Crystal & Symmetry & Case & Functional & Result \\
\hline
ZnPrSbO & No. 129 & - & DFT-HSE06 & atomic volume 21.2 A^3/atom \\
RhSc5 & No. 12 & gap: HSE06 & PBEsol, with independent particles & thickness for OD 3 at 193 nm 58 nm; film n at 193 nm 1.00; extinction coefficient k of the film at 193 nm 1.94 \\
SnAlLiS4 & No. 74 & - & rev-vdW-DF2 & ρ_calc 3.37 g/cm³; energy above the convex hull of competing phases 3 meV/atom \\
Zr2Sc3N4 & No. 166 & - & DFT-r2SCAN & ρ_calc 5.23 g/cm³; energy above the convex hull of competing phases 60 meV/atom; atomization energy per atom 6.59 eV/atom; Fermi-level density of states 0.32 per eV per atom \\
trigonal tellurium & No. 152 & (10-10) slab & r2SCAN+rVV10 & surface energy 0.23 J m⁻² \\
InPt2 & No. 141 & - & DFT-r2SCAN & ρ_calc 16.75 g/cm³; energy above the convex hull of competing phases 57 meV/atom; atomization energy per atom 5.05 eV/atom; Fermi-level density of states 0.46 per eV per atom \\
Zr5Si3 & No. 140 & (100) slab & DFT-r2SCAN & electron work function 3.93 eV \\
Hf3InN2 & No. 194 & - & DFT-r2SCAN & ρ_calc 12.56 g/cm³; energy above the convex hull of competing phases 27 meV/atom; atomization energy per atom 6.60 eV/atom; Fermi-level density of states 0.39 per eV per atom \\
MgCdSeS & P3m1 & - & AMSET without the carriers' screening of phonons (r2SCAN's bands fitted to HSE06's, with spin-orbit coupling) & fraction of hole scattering due to polar phonons in the pure crystal at 900 K 92 %; best-to-worst-axis S²σ ratio at 900 K from AMSET, at the hole concentration that maximises the best-axis S²σ 12.2; p-type PF_max (AMSET, best axis, 900 K) 9.7 μW/(cm K²); hole conductivity σ_p from AMSET (10¹⁹ holes/cm³, 900 K) 7 S/cm; AMSET-calculated mobility at 900 K for a hole concentration of 10¹⁹ cm⁻³ 4 cm²/(V s) \\
Sc2YS4 & No. 63 & - & DFT-r2SCAN & shear elastic modulus 48 GPa; modulus of elasticity 121 GPa \\
ZnPtGe & No. 216 & - & DFT-r2SCAN & shear elastic modulus 16 GPa; modulus of elasticity 47 GPa \\
zincochromite (zinc chromite) & - & - & r2SCAN with the gap of HSE06, with independent particles & extinction coefficient k of the film at 365 nm 0.00; film n at 365 nm 2.19 \\
Cu3PTe2S2 & No. 31 & - & DFT-HSE06 & theoretical E_g (direct) 0.57 eV \\
SnAgCu & No. 194 & - & vdW-DF3-opt2 & total magnetic moment per atom 0.00 μB/atom \\
Nb3Zr & No. 71 & (013) slab & DFT-r2SCAN & surface energy 1.99 J m⁻² \\
Al5Fe & No. 140 & - & DFT-r2SCAN & atomic volume 15.7 A^3/atom \\
BiBaNa & No. 189 & temperature: 300, mass of: Bi, mass: 72.6 & Boltzmann equation in r2SCAN, with Bi's mass set to 72.6 & coherence fraction κ_C/(κ_P + κ_C) at room temperature from r2SCAN BTE calculations with one element's mass modified 6.92 %; 4-phonon to total scattering rate ratio τ_4ph⁻¹/τ_tot⁻¹ for heat-carrying modes with one element's mass rescaled (phonon BTE, r2SCAN, 300 K) 6.2 %; mean free path above which phonons carry half of the heat at room temperature (Boltzmann transport equation, r²SCAN, altered mass for one element) 23.3 nm; r2SCAN phonon thermal conductivity in the a direction at room temperature from Boltzmann transport theory with one element's mass artificially altered 1.21 W/mK; r2SCAN lattice thermal conductivity κ_lat in the b direction at room temperature from the Boltzmann transport equation with one element's mass altered 1.21 W/mK; lattice thermal conductivity along the c axis at room temperature (BTE, r2SCAN, one element's mass modified) 1.74 W/mK \\
CrGeSe3 & No. 148 & - & DFT-HSE06 & theoretical E_g 1.57 eV \\
Sc2RaF8 & No. 12 & (11-1) slab & DFT-r2SCAN & surface energy 0.31 J m⁻² \\
Ca3Ga3N5 & P-1 & - & DFT-r2SCAN & bulk modulus K 110 GPa \\
Mg2PbSiP4 & I-4 & - & strained cells' stresses (r2SCAN) & longitudinal modulus used as AMSET input 107 GPa \\
Bi2InSr & No. 123 & - & DFT-r2SCAN & atomic volume 31.3 A^3/atom \\
orthorhombic VCaO3 & - & element: O & PBEsol, harmonic & PBEsol frequency of the lowest zone-center optical mode (imaginary given as negative) 134 cm^-1; GGA-PBEsol frequency of the top Gamma-point phonon excluding the LO shift 761 cm^-1; lowest phonon frequency at cell-doubling q-points (PBEsol, negative if imaginary) 98 cm^-1; largest imaginary phonon frequency from PBEsol (shown as negative, 0 if none) 0 cm^-1; maximum phonon frequency (PBEsol) 761 cm^-1; PBEsol mean phonon frequency ⟨ω⟩ 353 cm^-1 \\
CaGeTe2 & No. 166 & - & r2SCAN+rVV10 & ρ_calc 5.20 g/cm³; energy above the convex hull of competing phases 101 meV/atom; atomization energy per atom 3.70 eV/atom \\
Co6H & No. 162 & - & DFT-r2SCAN & bulk modulus K 217 GPa \\
Fe2AsP & No. 26 & - & DFT-r2SCAN & atomic volume 12.7 A^3/atom \\
MoCa3O6 & No. 14 & - & DFT-HSE06 & theoretical E_g (direct) 4.00 eV \\
NiFe2B & No. 62 & (111) slab & DFT-r2SCAN & surface energy 2.43 J m⁻² \\
BaCr2O7 & C2/c & - & r2SCAN+U & total magnetic moment per atom 0.00 μB/atom \\
aluminum monoxycarbide & No. 166 & - & DFT-r2SCAN & total magnetic moment per atom 0.00 μB/atom \\
bixbyite lanthana & - & - & DFT-r2SCAN & shear elastic modulus 43 GPa; modulus of elasticity 114 GPa \\
Pd2SrAs2 & No. 139 & - & DFT-r2SCAN & total magnetic moment per atom 0.00 μB/atom \\